First-principles data

1. AcIF₂ in P-3m1, No. 164: r²SCAN+rVV10 shifted to the HSE06 gap refractive index at 589 nm (across c) 1.92, refractive index at 589 nm (along c) 1.94